crystal & symmetry & system & functional & remark & ¹⁷⁷Hf principal hyperfine coupling constant (smallest in magnitude) [MHz] & ¹⁷⁷Hf principal hyperfine coupling constant (middle by magnitude) [MHz] & hafnium-177 hyperfine interaction tensor eigenvalue farthest from zero [MHz] \\
\hline
monoclinic HfO$_2$ & - & Pd-for-Hf substitution (Pd$_\text{Hf}$), charge -3, spin 1/2, about C1 symmetry, nucleus: Hf with 7 O at 2.05 to 2.32 Å, 2.91 Å from the atom with the most spin & hybrid DFT (HSE06) & hardly checked against measurements for such a metal; the isotropic part lacks core polarization & -3.70 & -4.21 & -4.56 \\
ZrHfO$_4$ & Pc & Al-for-Hf substitution adjacent to a Ti-for-Hf substitution (Al$_\text{Hf}$–Ti$_\text{Hf}$), polar orthorhombic phase, Hf and Zr in alternate (001) planes, charge -2, spin 1/2, about C1 symmetry, nucleus: Hf with 7 O at 2.01 to 2.32 Å, 3.77 Å from the atom with the most spin & hybrid DFT (HSE06) & hardly checked against measurements for such a metal; the isotropic part lacks core polarization & 1.52 & 1.55 & 2.17 \\
HfSiO$_4$ & I4$_1$/amd & N-for-O substitution adjacent to a N-for-O substitution (N$_\text{O}$–N$_\text{O}$), charge -1, spin 1/2, about C1 symmetry, nucleus: Hf with 2 N at 2.03 to 2.24 Å and 6 O at 2.15 to 2.36 Å, 2.24 Å from the atom with the most spin & hybrid DFT (HSE06) & this charge is never the stable one; the isotropic part lacks core polarization & -19.2 & -19.8 & -21.3 \\
wurtzite AlN & P63mc & Hf on Al's site next to Hf on Al's site, charge -1, spin 1/2, about Cs symmetry, nucleus: Hf with 5 N at 2.04 to 2.93 Å, part of the defect and with the most spin, mean of 2 alike & hybrid DFT (HSE06) & hardly checked against measurements for such a metal; the orbital term is left out, and may be large; the isotropic part lacks core polarization & 5.35 & 11.1 & -12.0 \\